Calculated properties

Ta3Mo3Pt2 [R32]
functional: hybrid DFT (HSE06)
remark: doubtful
ΔE_mix vs. Pm-3n Mo3Pt and Pm-3n Ta3Pt: -60.41 meV per atom